First-principles data

Calculations on one impact of a neutral 25 eV Cl atom on reconstructed β-Si3N4(0001) surface, free of adsorbates (incident along the normal, on a line that passes 1.78 Å from N 0.8 Å below the top and 0.46 Å from Si 1.9 Å below the top, slab at 0 K) with r2SCAN molecular dynamics (remark: one trajectory, not a mean) yield a max. Cl depth relative to the highest host atom (positive below, negative above) of 0.71 Å, a closest-approach distance r_min of the projectile to any nitrogen atom of 1.93 Å, a closest-approach distance r_min of the projectile to any silicon atom of 1.48 Å, a maximum Si recoil energy in the slab of 9.02 eV and a maximum N recoil energy in the slab of 5.20 eV.